At the r2SCAN with HSE06 band edges level, a Si-on-N substitution (SiN) in Sn<sub>2</sub>O(CN<sub>2</sub>) in Pccn (in equilibrium with the phases into which the crystal would decompose) shows a defect formation energy ΔH<sub>D</sub>,q (q = +3, E<sub>F</sub> = E<sub>V</sub>) of 3.77 eV, a defect formation energy ΔH<sub>D</sub>,q (q = +2, E<sub>F</sub> = E<sub>V</sub>) of 4.61 eV, a defect formation energy ΔH<sub>D</sub>,q (q = 0, E<sub>F</sub> = E<sub>V</sub>) of 6.90 eV and a defect formation energy ΔH<sub>D</sub>,q (q = -1, E<sub>F</sub> = E<sub>V</sub>) of 7.77 eV. According to r2SCAN+rVV10, a self-trapped electron in In<sub>2</sub>AlSb<sub>3</sub> in I-4m2 (remark: no self-trapped carrier was found) has a stabilisation energy of the self-trapped state of 0.00 eV.